With r2SCAN, we obtain for orthorhombic Ti3ZnO [Cmcm, orthorhombic] an average QTAIM atomic volume of Ti of 12.1 Å3, an average QTAIM atomic volume of Zn of 20.9 Å3 and an average QTAIM atomic volume of O of 9.8 Å3.
Calculations on cubic Al2B12H12 [Fm-3, cubic] with r2SCAN yield an average QTAIM atomic volume of Al of 25.9 Å3, an average QTAIM atomic volume of B of 6.6 Å3 and an average QTAIM atomic volume of H of 10.6 Å3.